Simulation summary

Calculations on trigonal Pb3Nb2TiO9 (P-3m1, #164) (lattice parameters set to Ba3Nb2TiO9 values) with DFT (r2SCAN) yield an avg. NN distance r_NN of 2.177 Å and an average Pb-site bond length (12 nearest neighbors) of 2.877 Å.
With r2SCAN+rVV10, we obtain for orthorhombic PbSnS2 (Amm2, #38) (lattice parameters set to PbSnSe2 values) an avg. NN distance r_NN of 2.607 Å and a mean distance between the S site and its first-shell neighbors of 2.894 Å.
Calculations on monoclinic CrInTe4 (P2/m, #10) (uniaxial strain ∥ [010]: -4.5%, transverse dimensions constant) with DFT (PBEsol) yield an avg. NN distance r_NN of 2.677 Å, a minimum first-shell coordination distance d_min of Te of 2.609 Å and a distance from Te to its farthest first-shell neighbor of 3.143 Å.
Calculations on InScAl2N4 (I-4m2) (on the lattice of YScAl2N4) with hybrid DFT (HSE06) yield an avg. NN distance r_NN of 2.034 Å and an average In-site bond length (6 nearest neighbors) of 2.273 Å.
With DFT (r2SCAN), we obtain for orthorhombic Zr3NiGe2Si2 (Pmm2, #25) (lattice parameters set to Ti3NiGe2Si2 values) an avg. NN distance r_NN of 2.465 Å and a mean distance between the Zr site and its first-shell neighbors of 2.816 Å.
Calculations on MnIr3 (I4/mmm) (spins up-up-down) with DFT (PBEsol) yield an avg. NN distance r_NN of 2.669 Å.
Calculations on rhombohedral TiTa5Ge3 (R3, #146) (biaxially strained by +1.6% in the (0001) plane, cell otherwise fixed) with DFT (r2SCAN) yield an avg. NN distance r_NN of 2.627 Å, a minimum first-shell coordination distance d_min of Ti of 2.614 Å and a distance from Ti to its farthest first-shell neighbor of 2.886 Å.
Calculations on monoclinic Sb2STe2 (P2/m, #10) (uniaxial strain ∥ [010]: +2%, transverse dimensions constant) with HSE06+D3 yield an avg. NN distance r_NN of 2.801 Å, a minimum first-shell coordination distance d_min of Sb of 2.605 Å and a distance from Sb to its farthest first-shell neighbor of 3.231 Å.
Calculations on tetragonal ordered Zr0.75Ti0.25O2 (I-42m, #121) (biaxially strained by +1.6% in the (001) plane, cell otherwise fixed) with hybrid DFT (HSE06) yield an avg. NN distance r_NN of 1.991 Å, a minimum first-shell coordination distance d_min of Ti of 1.853 Å and a distance from Ti to its farthest first-shell neighbor of 1.853 Å.
With HSE06+D3, we obtain for monoclinic ordered BiGaTe1.5S1.5 (Pm, #6) (lattice parameters set to Bi2In2Te3S3 values) an avg. NN distance r_NN of 2.679 Å and a mean distance between the Ga site and its first-shell neighbors of 2.670 Å.
With DFT (r2SCAN), we obtain for orthorhombic ordered NbPd2In0.5Ga0.5 (Pmmm, #47) (+2.25% [001]/[100] shear strain) an avg. NN distance r_NN of 2.731 Å, a minimum first-shell coordination distance d_min of Nb of 2.804 Å and a distance from Nb to its farthest first-shell neighbor of 2.926 Å.
Calculations on tetragonal FePt6Au (I4/mmm, #139) (lattice parameters set to FePt6Cu values) with DFT (PBEsol) yield an avg. NN distance r_NN of 2.717 Å and an average Au-site bond length (12 nearest neighbors) of 2.718 Å.
Calculations on monoclinic Ta2Hf5 (C2/m, #12) (lattice parameters set to Ta2Nb5 values) with DFT (r2SCAN) yield an avg. NN distance r_NN of 2.723 Å and a mean distance between the Hf site and its first-shell neighbors of 2.995 Å.
With DFT (r2SCAN), we obtain for trigonal TiNbNi2Cu2 (P-3m1, #164) (lattice parameters set to TiNbNi2Zn2 values) an avg. NN distance r_NN of 2.504 Å and an average Cu-site bond length (11 nearest neighbors) of 2.655 Å.
Calculations on rhombohedral ZrB2C (R-3m, #166) (lattice parameters set to UB2C values) with DFT (PBEsol) yield an avg. NN distance r_NN of 1.737 Å and a mean distance between the Zr site and its first-shell neighbors of 2.658 Å.
Calculations on orthorhombic ordered Hf0.5Ti0.5Cr2 (Pmma, #51) (uniaxial strain ∥ [100]: -4.5%, transverse dimensions constant) with DFT (r2SCAN) yield an avg. NN distance r_NN of 2.513 Å, a minimum first-shell coordination distance d_min of Hf of 2.798 Å and a distance from Hf to its farthest first-shell neighbor of 2.999 Å.
With hybrid DFT (HSE06), we obtain for orthorhombic ordered Sn0.1Ge0.3Si0.6 (Imm2, #44) (+2.25% [001]/[010] shear strain) an avg. NN distance r_NN of 2.399 Å, a minimum first-shell coordination distance d_min of Ge of 2.392 Å and a distance from Ge to its farthest first-shell neighbor of 2.589 Å.
Calculations on trigonal CrTiSiC3 (P3m1, #156) (lattice parameters set to WTiSiC3 values) with DFT (r2SCAN) yield an avg. NN distance r_NN of 1.955 Å and an average Cr-site bond length (4 nearest neighbors) of 1.985 Å.
With DFT (r2SCAN), we obtain for rhombohedral Ag3Au3O4 (R-3m, #166) (uniaxial strain ∥ [0001]: +3.6%, transverse dimensions constant) an avg. NN distance r_NN of 2.024 Å, a minimum first-shell coordination distance d_min of Ag of 2.027 Å and a distance from Ag to its farthest first-shell neighbor of 2.027 Å.
Calculations on Cd2Zn4S5Te (P3) (-4.5% biaxial strain in the (0001) plane, other dimensions held) with DFT (r2SCAN) yield an avg. NN distance r_NN of 2.330 Å, a minimum first-shell coordination distance d_min of Cd of 2.462 Å and a distance from Cd to its farthest first-shell neighbor of 2.733 Å.
With DFT (r2SCAN), we obtain for a sheet of Ti2SSe3 an avg. NN distance r_NN of 2.486 Å, a distance between the outermost atomic planes of 3.088 Å, an a-axis lattice constant of 3.522 Å, a unit-cell parameter b of 6.102 Å and an average Ti-site bond length (6 nearest neighbors) of 2.523 Å.
With DFT (r2SCAN), we obtain for orthorhombic HfMo5 (Cmmm, #65) (lattice parameters set to VMo5 values) an avg. NN distance r_NN of 2.680 Å and an average Hf-site bond length (8 nearest neighbors) of 2.726 Å.
Calculations on Ti5Cr (Cmmm) (+3% shear strain between [001] and [010]) with DFT (r2SCAN) yield an avg. NN distance r_NN of 2.596 Å, a minimum first-shell coordination distance d_min of Ti of 2.416 Å and a distance from Ti to its farthest first-shell neighbor of 3.387 Å.
With DFT (r2SCAN), we obtain for hexagonal Ta4AuHgC2 (P-6m2, #187) (lattice parameters set to Hf4AuHgC2 values) an avg. NN distance r_NN of 2.429 Å and an average Ta-site bond length (3 nearest neighbors) of 2.211 Å.
With DFT (r2SCAN), we obtain for monoclinic In2Al4AsPSb4 (Cm, #8) (+2.25% [001]/[010] shear strain) an avg. NN distance r_NN of 2.603 Å, a minimum first-shell coordination distance d_min of Al of 2.514 Å and a distance from Al to its farthest first-shell neighbor of 2.679 Å.
Calculations on triclinic C4H4GaI3N2 (P-1, #2) (biaxially strained by +1.6% in the (001) plane, cell otherwise fixed) with r2SCAN+D3(BJ) yield an avg. NN distance r_NN of 1.496 Å, a minimum first-shell coordination distance d_min of H of 1.082 Å and a distance from H to its farthest first-shell neighbor of 1.084 Å.
With DFT (PBEsol), we obtain for LaScO (P4/nmm) (on the lattice of LaAlO) an avg. NN distance r_NN of 2.530 Å and an average Sc-site bond length (4 nearest neighbors) of 2.966 Å.
With DFT (r2SCAN), we obtain for rhombohedral LaPdCuLi (R3m, #160) (+1.2% [11-20]/[1-100] shear strain) an avg. NN distance r_NN of 2.663 Å, a minimum first-shell coordination distance d_min of Li of 2.554 Å and a distance from Li to its farthest first-shell neighbor of 2.580 Å.
Calculations on tetragonal SnSi4CGe4 (I-4m2, #119) (+2.25% [110]/[001] shear strain) with DFT (r2SCAN) yield an avg. NN distance r_NN of 2.300 Å, a minimum first-shell coordination distance d_min of Sn of 2.553 Å and a distance from Sn to its farthest first-shell neighbor of 2.568 Å.
Calculations on monoclinic ordered Cd0.5Hg0.25Zn0.25Te (Cm, #8) (+3% [001]/[010] shear strain) with hybrid DFT (HSE06) yield an avg. NN distance r_NN of 2.749 Å, a minimum first-shell coordination distance d_min of Hg of 2.821 Å and a distance from Hg to its farthest first-shell neighbor of 2.835 Å.
Calculations on tetragonal Ti2ZrCo3 (P4/mmm, #123) (lattice parameters set to Hf2ZrCo3 values) with DFT (PBEsol) yield an avg. NN distance r_NN of 2.640 Å and an average Ti-site bond length (8 nearest neighbors) of 2.618 Å.
With DFT (PBEsol), we obtain for orthorhombic Ti4CoNi3 (Fmm2, #42) (lattice parameters set to Mn4CoNi3 values) an avg. NN distance r_NN of 2.385 Å and an average Ti-site bond length (12 nearest neighbors) of 2.487 Å.